Simulation summary

r2SCAN+rVV10 predicts that P63/mmc Ta4AlC3(0001) on P21/c La2SiO5(010) (remark: this method failed a lab check: work of separation) has an ideal work of separation of 1.17 J m-2.
r2SCAN+rVV10 gives a film of rock-salt MgO(100) on cubic GeTe(100) an ideal work of separation of 0.42 J m-2, a minimum distance across the interface d_min of 3.21 Å and a potential step due to the interface dipole of 0.12 eV.
r2SCAN with hybrid band edges predicts that a-Si0.7Sr0.3O1.7/InAs (remark: a learned potential made the glass; this method failed its lab check) has a conduction band offset (Si0.7Sr0.3O1.7 minus InAs) of 4.005 eV and a valence band offset (barrier for holes from InAs into Si0.7Sr0.3O1.7) of 3.683 eV.
DFT (r2SCAN) predicts that the CdZnTe2(001)/LaNi3 interface has an interfacial energy σ of -0.94 J m-2.
r2SCAN+rVV10 gives a film of β′-NbRu(111) on tetragonal TmOI(001) (remark: this method failed a lab check: work of separation) an ideal work of separation of 0.72 J m-2.
DFT (r2SCAN) gives ErSi on Si(110), with segregated Cl an interfacial energy σ of 0.60 J m-2.
r2SCAN+rVV10 with HSE06 band edges predicts that the MoS2 monolayer/As(01-12) interface (remark: this method failed a lab check: a barrier's change between two contacts, against spectra) has an n-type SBH of 0.38 eV and a p-type SBH of 1.697 eV.
r2SCAN+rVV10 with HSE06 band edges gives Zn(0001)/polar orthorhombic hafnia-structured ZrO2(100) an n-type SBH of 0.99 eV.
r2SCAN+rVV10 predicts that TiAl(101)/Al-terminated V2AlC(0001) has an ideal work of separation of 3.11 J m-2, a W_ad (capped at 2γ_metal) of 3.11 J m-2, an equilibrium wetting angle θ_eq of 59 ° and an interfacial distance of 2.35 Å.
r2SCAN+rVV10 gives a film of hexagonal Cr2AlC(0001) on NaTl-type LiGa(111) an ideal work of separation of 2.78 J m-2, a minimum distance across the interface d_min of 2.55 Å and a work function difference (Cr2AlC minus LiGa) of 1.56 eV.
DFT (r2SCAN) predicts that the Si(111)/Y5Si3 interface, with segregated Se has an interfacial energy σ of -0.51 J m-2.
r2SCAN+rVV10 with HSE06 band edges gives a hexagonal BN(0001)/tetragonal MgF2(110) stack a valence band offset (BN relative to MgF2) of 4.71 eV and a conduction band offset (BN relative to MgF2) of 0.60 eV.